formula	space group	functional	calculated band gap E_g [eV]
CaPbTi₂O₆	P4/mmm, tetragonal	HSE06	2.65